MgCdHg2Se4 [Pmm2], As substituting for Se (next to 2 Cd and 2 Hg), 1 in 16 by PBEsol+D3 => calculated HOMO-LUMO gap 0.000 eV